At the r2SCAN+rVV10 on rev-vdW-DF2 geometries level, an ordered monolayer of the alkyne C12H5F17 (R-C≡CH → RCC* + ½ H2, R = 1H,1H,2H,2H-perfluorodecyl) on (110) face of bare tantalum (packing density 2.61 molecules/nm², 1 per supercell) (remark: this kind of calculation missed its lab check; such changes were mostly too negative) shows a change in work function after coating (Δφ) of -0.19 eV.
According to RPBE on r2SCAN geometries, the recoil ejection of Cl from the surface of initially bare amorphous HfO2, then with 0.8 HCl per nm² added (PKA: outermost Cl with 1 Cl–Hf bond to the surface, direction: outward normal, cell: 1.19 nm², temperature: 0 K) (remark: not checked against measurements; a learned potential made the glass) has an unrelaxed binding energy of Cl (cost of removal as a neutral atom, all atoms fixed) of 5.15 eV.
According to GGA-PBEsol, migration of the As_N–V_N pair in WC-type TaN (path: the lowest for long-range travel within one plane) (remark: a rival form or path lies close; a doubtful electronic state; not checked against measurements) has an activation volume for migration (positive when the barrier increases with pressure) of 1.5 Å³, a dE_m/dε for in-plane biaxial strain, (001) plane (ε > 0 in tension) of -82 meV/%, a (∂E_m/∂ε)_min over orientations, uniaxial stress along [100], tension positive of -69 meV/% and a maximum strain derivative of the migration barrier over orientations, uniaxial stress along [100] (tensile strain positive) of 51 meV/%.
According to r²SCAN, an O atom (bonded to 3 Ga; 2.84 Å from the defect) at an O vacancy (charge +2; the missing O was bonded to 2 Ga and 1 Zn; nearest metals Zn at 1.9 Å, Ga at 2.5 Å, Ga at 2.8 Å, Ga at 2.8 Å and Ga at 3.2 Å) in amorphous Ga-Zn-O with Ga:Zn = 2:1 (remark: such values missed their lab check; a learned potential made the glass) has a NQCC C_Q for ¹⁷O of 6.14 MHz and a quadrupolar asymmetry of 0.31.
At the level of a collision-limit estimate on PBE0-D3(BJ), the gas-phase reaction BH3(py) → BH3 + pyridine (py: pyridine) (remark: not checked against measurements) shows a log10 k_∞ (s⁻¹), upper bound, 200 °C of 0.9.
At the LAK ΔSCF on r2SCAN geometries level, an O atom (neighbours Zn at 1.94 Å (which has 4 O), Zn at 1.98 Å (5 O), In at 2.11 Å (5 O), In at 2.21 Å (6 O)) in amorphous In-Zn oxide (In:Zn = 1:1) (defect-free, quenched sample 6) (remark: not checked against measurements; a learned potential made the glass) shows an O 1s binding energy relative to the average for oxygen in the defect-free film of 0.22 eV.
At the r2SCAN+rVV10 level, wurtzite-type AlN with magnesium substituted on 8.33% and silicon on 8.33% of the cation sites (uniform switching path through layered-hexagonal, (0001) film, ε_biax = +1%, one quasirandom Al40Mg4Si4N48 cell) shows a transition-state cell volume normalized per cation site of 18.56 Å³, a c/a (TS) of 1.384 and a computed energy band gap (at the transition state) of 3.82 eV.
According to HISS, F on O's site in amorphous Ga-Zn oxide (Ga:Zn = 1:1) (remark: a learned potential made the glass; not checked against measurements) has a standard deviation over sites of the Fermi level, counted upwards from the conduction band minimum, at which the ion takes two electrons and parts into a neutral O vacancy and a distant ion (charge +1) of 0.30 eV.
At the r²SCAN level, an H atom (of a hydroxyl; nearest O at 0.973 and 2.21 Å; its O has Ga at 1.95 Å (which has 5 O), Ga at 2.06 Å (5 O), In at 2.39 Å (6 O)) at interstitial H (charge +1; as a hydroxyl; nearest metals Ga at 2.3 Å, Ga at 2.4 Å, In at 2.8 Å, Ga at 3.0 Å and Ga at 3.0 Å) in amorphous In-Ga-O with In:Ga = 1:2 (remark: such values missed their lab check, which had only other elements; a learned potential made the glass) shows a ²H quadrupole coupling C_Q (eQV_zz/h) of 0.277 MHz and a quadrupolar asymmetry of 0.08.
At the DFT-LDA level, 4-layer GaS with AbbA BccB CbbC BccB stacking (anion positions in capital letters, lowest atomic plane first) (remark: not checked against measurements) shows an absolute VBM position (referenced to the vacuum above) of -5.830 eV and a conduction band edge with respect to the vacuum level above the slab of -4.217 eV.
According to HSE06 + one-dimensional multiphonon theory, a bismuth atom occupying an aluminum lattice site in sapphire (Al2O3) (total magnetic moment 1 μB for q = +1 and 0 μB for q = 0) (remark: such values missed their lab check badly, and real capture can be far faster) has a σ_p (direct multiphonon, 300 K, q = 0) of 2.8e-20 cm², a σ_p (direct multiphonon, 150 K, q = 0) of 1.4e-20 cm², a σ_p (direct multiphonon, 450 K, q = 0) of 8.7e-20 cm², a direct multiphonon hole capture coefficient at 300 K for the defect in charge state 0 of 2.3e-13 cm³/s and an E_a(σ_p) near 300 K, q = 0 before capture of 0.05 eV.
According to HSE, a hafnium atom occupying a gallium lattice site in ordered Ga0.75Al0.25P (P-43m) (atomically ordered alloy) (remark: spin-orbit coupling matters here, and is left out; less sure for a partly filled d or f shell; this method missed its lab check) has a donor level (+/0) above E_v of 1.61 eV and a donor level (+/0) below E_c of 0.68 eV.